Within r2SCAN, of the electrons alone, SrZnC₂O₆ [P4̄n2, tetragonal] is found to have a n of 1.604 and a linear birefringence of 0.199.